Computed values

Sn4MgLi (I4/mcm, tetragonal) by r2SCAN, for the best-conducting or the mean polarisation → lowest plasmon energy for the most conductive or the average polarisation 14.12 eV
Rh6Sc2C (Fm-3m, cubic) by r2SCAN, for the best-conducting or the mean polarisation → lowest plasmon energy for the most conductive or the average polarisation 9.95 eV
RuSc3C4 (Immm, orthorhombic), wavelength: 633, thickness: 10 by r2SCAN, for the best-conducting or the mean polarisation → lowest plasmon energy for the most conductive or the average polarisation 11.35 eV
AlAuMg (Pnma, orthorhombic), wavelength: 300, thickness: 10 by PBE, for the best-conducting or the mean polarisation → lowest plasmon energy for the most conductive or the average polarisation 14.65 eV
Cu3Te2Se (Pmm2, orthorhombic) by r2SCAN+rVV10, for the best-conducting or the mean polarisation → lowest plasmon energy for the most conductive or the average polarisation 2.05 eV
In4Pt3 (P4/mmm, tetragonal) by r2SCAN, for the best-conducting or the mean polarisation → lowest plasmon energy for the most conductive or the average polarisation 12.17 eV
HgMg3Ca4 (Im-3m, cubic) by r2SCAN, for the best-conducting or the mean polarisation → lowest plasmon energy for the most conductive or the average polarisation 9.66 eV
HgSc3C (Pm-3m, cubic) by r2SCAN, for the best-conducting or the mean polarisation → lowest plasmon energy for the most conductive or the average polarisation 13.73 eV
TaS3 (P21/m) by r2SCAN, for the best-conducting or the mean polarisation → lowest plasmon energy for the most conductive or the average polarisation 2.92 eV
PtPdLi4 (P6/mmm, hexagonal) by r2SCAN, for the best-conducting or the mean polarisation → lowest plasmon energy for the most conductive or the average polarisation 7.41 eV
AlMg (P4/mmm, tetragonal) by r2SCAN, for the best-conducting or the mean polarisation → lowest plasmon energy for the most conductive or the average polarisation 13.50 eV
Ga2ZnMg2 (I4/mmm, tetragonal) by r2SCAN, for the best-conducting or the mean polarisation → lowest plasmon energy for the most conductive or the average polarisation 12.92 eV
TlCaLi (Pnma, orthorhombic) by r2SCAN, for the best-conducting or the mean polarisation → lowest plasmon energy for the most conductive or the average polarisation 10.08 eV
HgGe3Te4 (Pm-3m, cubic) by r2SCAN+rVV10, for the best-conducting or the mean polarisation (remark: above a zero of ε1 at 0.24 eV that is too damped to count) → lowest plasmon energy for the most conductive or the average polarisation 6.19 eV
Cd2Mg2Sr (I4/mmm, tetragonal), wavelength: 282, thickness: 10 by r2SCAN+rVV10, for the best-conducting or the mean polarisation → lowest plasmon energy for the most conductive or the average polarisation 8.74 eV
ThGeS (I4/mmm) by r2SCAN, for the best-conducting or the mean polarisation (remark: above a zero of ε1 at 1.74 eV that is too damped to count) → lowest plasmon energy for the most conductive or the average polarisation 17.48 eV